According to HSE06 on r2SCAN geometries, an O atom (bonded to 1 In, 2 Ga and 1 Zn; 3.96 Å from the defect) at interstitial H (charge -1; as H on metal; nearest metals Zn at 1.7 Å, Ga at 1.9 Å, In at 3.0 Å, In at 3.3 Å and Zn at 3.4 Å) in amorphous InGaZnO4 (remark: such values missed their lab check; a learned potential made the glass; usually not the lowest form at this charge) has a quadrupole coupling C_Q of ¹⁷O of -2.67 MHz.